{"compound": "rock-salt ZrN(001) surface", "system": "11.4 Å thick film", "method": "DFT (PBEsol)", "average nearest-neighbor distance [Å]": 2.231, "z_max − z_min of the slab's atomic positions [Å]": 9.220, "shortest nearest-neighbor distance [Å]": 2.162}
{"compound": "SrS", "system": "(001) surface slab, approximately 9 Å thick, with Ca on the outermost Sr sites", "method": "DFT (LDA)", "ionization potential [eV]": 5.26}